## CdF₂, nanosheet, +2% in-plane biaxial strain
DFT (LDA) results
direction-averaged hole mass mh (harmonic mean): 1.627 m_e
total energy per atom referenced to zero strain: 4.231 meV per atom
mean in-plane stress (σxx + σyy)/2 (negative in compression): 1.248 N/m

## Sc2TaNbO8 (P2), -1.2% uniaxial strain along [100]
MACE-MPA-0 (machine-learned potential) results
total energy per atom referenced to zero strain: 0.810 meV per atom
uniaxial stress (tension positive): -1.790 GPa